First-principles data

compound, space group, system, theory, remark, result
disilicon dinitride oxide (Si2N2O), "Cmc21, no. 36", "H_i-O_N pair, charge -1, spin 1/2, about C1 symmetry, nucleus: N with 3 Si at 1.72 to 1.81 Å, 3.58 Å from the atom with the most spin", HSE, this charge is never the stable one, isotropic part of the nitrogen-14 hyperfine tensor 14.0 MHz; ¹⁴N anisotropic hyperfine constant b (A∥ = a + 2b) 0.79 MHz; ¹⁴N quadrupole coupling constant e²qQ/h -2.45 MHz; nuclear quadrupole coupling asymmetry η 0.16; Voronoi spin population of the atom 0.029 electrons; site-projected net spin of s character (PAW sphere) 0.004 electrons
beta-silicon nitride, -, "C_N-C_N pair, charge -1, spin 1/2, on the N site with 3 Si at a mean 1.73 Å and the N site with 3 Si at a mean 1.73 Å, about C3h symmetry, nucleus: N with 3 Si at 1.74 Å, 3.0 Å from the atom with the most spin, mean of 2 alike", r2SCAN on HSE06 geometries, this charge is never the stable one; in a test radical the isotropic part was over 25% off the all-electron value, isotropic part of the nitrogen-14 hyperfine tensor 4.15 MHz; ¹⁴N anisotropic hyperfine constant b (A∥ = a + 2b) 1.53 MHz
wurtzite gallium(III) nitride, "P63mc, no. 186", "Fe_Ga center, charge -1, spin 2, about Cs symmetry, nucleus: N with 3 Ga at 1.90 to 1.91 Å and 1 Fe at 2.06 Å, 2.06 Å from the atom with the most spin", r2SCAN on HSE06 geometries, in a test radical the isotropic part was over 25% off the all-electron value, isotropic part of the nitrogen-14 hyperfine tensor 4.09 MHz; ¹⁴N anisotropic hyperfine constant b (A∥ = a + 2b) 0.64 MHz
w-aluminum nitride, -, "V_Al-C_N pair, charge -1, spin 1/2, about Cs symmetry, nucleus: N with 3 Al at 1.87 to 1.89 Å, with the most spin", HSE, this charge is never the stable one, isotropic part of the nitrogen-14 hyperfine tensor 30.1 MHz; ¹⁴N anisotropic hyperfine constant b (A∥ = a + 2b) 36.2 MHz; ¹⁴N quadrupole coupling constant e²qQ/h 5.26 MHz; nuclear quadrupole coupling asymmetry η 0.04; Voronoi spin population of the atom 0.794 electrons; site-projected net spin of s character (PAW sphere) 0.021 electrons